First-principles data

## melt-quenched amorphous InGaZnO4 (quench rate 270 K/ps), Zn atom (bonded to 4 O; 3.75 Å from the defect) at interstitial H (charge +1; as a hydroxyl; nearest metals Zn at 2.5 Å, Zn at 2.5 Å, In at 2.7 Å, Ga at 3.0 Å and Ga at 3.0 Å)
r²SCAN results
remark: not checked against measurements; a learned potential made the glass; without the cell's charged background, about 0.2 eV higher per unit of positive charge; with the core hole its sign may differ
initial-state Zn 1s core-level binding energy shift relative to the Zn average in the defect-free film: -0.59 eV
Zn 1s BE shift (initial state only, same atom, defective minus pristine): 0.17 eV